DFT results

HISS run on O vacancy with 2 of its neighboring O swapped for 2 N, near the a-HfO2/a-InGaZn4O7 interface, at a depth of 0.6 Å in amorphous InGaZn4O7 from interface 1 (remark: one site in one model; shallow levels aren't counted; involves a charge at which two N have bonded as N2 or its anion; the defect moves or rebonds away from this site; includes a wider rearrangement of the stack; a more oxidized form may be more stable) finished: stable charge with the Fermi level at the VBM of amorphous InGaZn4O7 = 6 e
TASK run on O-site N with added H close to the a-Al2O3/a-InGaZn4O7 interface, at a depth of 6.4 Å in amorphous InGaZn4O7 from interface 1 (remark: one site in one model; shallow levels aren't counted; includes a wider rearrangement of the stack; a more oxidized form may be more stable) finished: stable charge with the Fermi level at the VBM of amorphous InGaZn4O7 = 6 e